{"compound": "pyrite-type iron ditelluride(0 0 1) surface", "system": "12.4 Å thick film", "method": "HISS", "remark": "doubtful: this k-mesh is coarse for a metal", "E_vac − E_VBM [eV]": 6.00}